DFT results

When Al₃W₂ in P4/m, no. 83 is calculated with DFT (LDA), the average DOS within approximately ±0.2 eV of the Fermi level is 0.608 states/eV per atom. We ran DFT-PBEsol on InTi₂ in Cmcm, no. 63 and found that its volume is 17.9 Å³/atom. We ran PET-OMat-S (machine-learned potential) on NiRuScSn in F-43m, no. 216 (remark: without LO-TO splitting) and found that its ω_max(Γ) is 237 cm-1. We ran mBEEF on FInO₃Se in P2₁/m, no. 11 and found that its average electron effective mass is 0.57 mₑ. When Ba₂O₆SeSr in Fm-3m, no. 225 is calculated with G0W0+BSE, the EB of the lowest-lying direct exciton is 1.066 eV and the real part of the complex refractive index at 589 nm with excitonic effects is 1.954. We ran r2SCAN+D3(BJ) on Hf2TiS5Se in Cm (+4.5% uniaxial strain along [100]) (remark: without LO-TO splitting) and found that its ω_max(Γ) is 343 cm-1. When AlBr₆Lu in C2, no. 5 is calculated with DFT (LDA), the average electron effective mass is 0.60 mₑ. When ordered RbKAgAs₀.₅P₀.₅ in Pm, no. 6 is calculated with PET-MAD-S 1.6 (machine-learned potential), the B0 is 23 GPa. We ran optB88-vdW on CuInTeS in Cc (remark: doubtful: it includes the strain energy of another functional's geometry) and found that its mixing enthalpy with respect to I-42d CuInS₂ and I-42d CuInTe₂ is 20.29 meV atom⁻¹. We ran DFT-PBEsol on ordered HfPtGe₀.₅Sn₀.₅ in R3m, no. 160 and found that its directionally averaged hole effective mass (harmonic mean) is 0.393 mₑ, its shear modulus (VRH average) is 67.48 GPa, its VRH Young's modulus is 177.2 GPa, its C11 is 255.6 GPa and its C12 is 113.3 GPa. When C₂NbZr in R3m, no. 160 is calculated with MS2, the average DOS within approximately ±0.2 eV of the Fermi level is 0.529 states/eV per atom and the mean magnitude of the group velocity on the Fermi surface is 2.919 10⁵ m/s. We ran evGW0@PBEsol on KMgRhCl6 in P312 (on the lattice of RbMgRhCl6) and found that its calculated Eg (direct) is 4.519 eV. When ordered K₂Se₀.₅Te₀.₅ in R-3m, no. 166 is calculated with DFT-r2SCAN, the volume is 41.7 Å³/atom. When ordered Cu₃Se₀.₅S₁.₅ in R3, no. 146 is calculated with DFT-PBEsol, the calculated Eg is 0.00 eV. We ran EAM (force field) on Al₂CuPt₃ in P3m1, no. 156 (lattice parameters set to Ag₃CuAl₂ values) and found that its lowest zone-centre optic mode frequency (negative when imaginary) is -53.90 cm-1. We ran TASK on RbScTe₂ in R-3m, no. 166 and found that its calculated Eg (direct) is 2.105 eV.